Simulation summary

α-Al₂O₃ (#167), La-La pair (La_Al–La_Al), charge +1, spin 1/2, about C1 symmetry, nucleus: Al with 6 O at 1.85 to 1.99 Å, 1.87 Å from the atom with the most spin; PBEsol on HSE06 geometries; aluminum-27 nuclear quadrupole coupling eQV_zz/h 2.66 MHz; spin density integrated over the atom's Voronoi cell -0.003 electrons
wurtzite AlN (P63mc), Ca on Al's site next to Ti on Al's site, charge +1, spin 1/2, about C1 symmetry, nucleus: Al with 4 N at 1.85 to 1.90 Å, 1.9 Å from the atom with the most spin, the lower in isotropic coupling's size of 2 such; HSE; aluminum-27 nuclear quadrupole coupling eQV_zz/h 6.12 MHz; asymmetry parameter η 0.87; spin density integrated over the atom's Voronoi cell -0.004 electrons; site-projected net spin of s character (PAW sphere) -0.003 electrons; Np↑ − Np↓ in the atom's PAW sphere -0.006 electrons; d-projected spin magnetization within the atom's PAW sphere 0.003 electrons